Simulation summary

SrMn2Sb2 (P-3m1, #164), Te on the Sb site (Te_{Sb}), site fraction 1/12; PET-OMat-S (machine-learned potential); substitution energy -0.61 eV
Ag3TeSe3Br (R3m, #160), As on the Se site (As_{Se}), site fraction 1/12; GGA-PBEsol; substitution energy 0.90 eV
YNbSi (P4/nmm), Sc substituting for Nb, 1 in 8; GGA-PBEsol; substitution energy 0.15 eV
Si5C (P-4m2, #115), B on the C site (B_{C}), site fraction 1/8; r²SCAN (remark: doubtful); substitution energy -0.36 eV
ZrSn3S6Se2 (P3m1, #156), As on the S site (As_{S}) (site 4 of 6), site fraction 1/18; MACE-MPA-0+D3(BJ) (machine-learned potential); substitution energy 1.60 eV
Sn3Ge4Se2Te5 (Cm, #8), Ga on the Sn site (Ga_{Sn}) (site 2 of 3), site fraction 1/9; rMS-RPBEl (remark: doubtful: it includes the strain energy of another functional's geometry); substitution energy 0.18 eV
LaIrAl2 (R3m), Ni substituting for Ir, 1 in 16; r²SCAN; substitution energy 1.27 eV
Y3WO7 (C2221, #20), S on the O site (S_{O}) (site 2 of 5), site fraction 1/28; GGA-PBEsol; substitution energy 4.05 eV
Ti8Nb2CrSb5 (C2), Sn substituting for Sb (next to 2 Nb and 8 Ti), 1 in 10; GGA-PBEsol; substitution energy 0.48 eV
L12 Pd3Sn (Pm-3m, #221), Ta on the Pd site (Ta_{Pd}), site fraction 1/24; DFT-LDA (remark: doubtful: it includes the strain energy of another functional's geometry); substitution energy 0.93 eV
titanium (Ti) (P6/mmm, #191), substitutional Sc (Sc_{Ti}) (14-fold site), site fraction 1/36; PET-OMat-S (machine-learned potential); substitution energy 0.30 eV
GaAlP2 (C2), Pb substituting for Al (site 2 of 3), 1 in 9; GGA-PBEsol; substitution energy 2.54 eV
Mg4ZrNb3N8 (R-3m, #166), W on the Nb site (W_{Nb}), site fraction 1/6; MACE-MPA-0 (machine-learned potential); substitution energy 1.68 eV
Zr4Ni7Ge6 (Im-3m, #229), Sb on the Ge site (Sb_{Ge}), site fraction 1/12; mBEEF (remark: doubtful: it includes the strain energy of another functional's geometry); substitution energy 0.49 eV
Cu4NiSi2S7 (P1), Ga substituting for Si, 1 in 4; PET-OMat-S (machine-learned potential); substitution energy -0.06 eV
CrFe2AlB4 (Pmmm, #47), Zn on the Al site (Zn_{Al}), site fraction 1/4; HSE (remark: doubtful: it includes the strain energy of another functional's geometry); substitution energy 1.64 eV
MnFe2Al (I4/mmm, #139), Mg on the Mn site (Mg_{Mn}), site fraction 1/8; GGA-PBEsol; substitution energy 1.51 eV
Ba3Ge2Si2 (Immm, #71), As on the Si site (As_{Si}), site fraction 1/10; GGA-PBEsol; substitution energy -0.42 eV
SnGe2Si9 (Cm, #8), Ga on the Sn site (Ga_{Sn}), site fraction 1/4; MACE-MPA-0 (machine-learned potential); substitution energy -0.25 eV
TaCoGe (F-43m), Ir substituting for Co, 1 in 8; HSE; substitution energy -0.83 eV
ScZrPd6 (P4/mmm, #123), Hf on the Zr site (Hf_{Zr}), site fraction 1/4; r²SCAN; substitution energy -0.17 eV
TiMo3Se8 (Pmm2, #25), P on the Se site (P_{Se}) (site 3 of 4), site fraction 1/16; r²SCAN+rVV10; substitution energy 1.35 eV
magnesium aluminate (MgAl2O4) (I41/amd, #141), W on the Mg site (W_{Mg}), site fraction 1/4; r²SCAN; substitution energy 9.62 eV
Zr3AlC2 MAX phase, Hf on the Zr site (Hf_{Zr}) (3-fold site), site fraction 1/24; GGA-PBEsol; substitution energy -0.05 eV
Ca2Rh4NiB4 (Fmmm, #69), Au on the Rh site (Au_{Rh}) (site 1 of 2), site fraction 1/12; GGA-PBEsol; substitution energy 1.58 eV
Au5Ag4 (I4/mmm, #139), Hg on the Au site (Hg_{Au}) (next to 4 Ag and 8 Au), site fraction 1/15; GGA-PBEsol (remark: doubtful); substitution energy 0.21 eV
hexagonal WC (P-6m2), Au substituting for W, 1 in 18; r²SCAN; substitution energy 5.88 eV
Sr2TiTaO6 (Fm-3m, #225), La on the Sr site (La_{Sr}), site fraction 1/8; HSE (remark: doubtful: it includes the strain energy of another functional's geometry); substitution energy 0.33 eV
tetragonal yttrium niobate, Te on the Nb site (Te_{Nb}), site fraction 1/10; r²SCAN+rVV10; substitution energy 7.80 eV
LaYAl2 (P4/mmm, #123), Ge on the Al site (Ge_{Al}), site fraction 1/16; r²SCAN+SOC; substitution energy -0.59 eV
LaIrSiN (P4/nmm, #129), P on the N site (P_{N}), site fraction 1/8; r²SCAN; substitution energy 1.18 eV
SrPdGe3 (I4mm, #107), Au on the Pd site (Au_{Pd}), site fraction 1/5; optB86b-vdW (remark: doubtful: it includes the strain energy of another functional's geometry); substitution energy 0.71 eV